Simulation summary

Formula & Space group & System & Functional & net magnetization [μ_B/atom] & experimental value \\
\hline
PdCo & P3m1, trigonal & - & PBE & 1.06 & PdCo (phase not stated): saturation moment per atom 1.16 μB \\
V2WTiO8 & Pm & on the lattice of Nb2WTiO8 & TPSS & 0.29 & - \\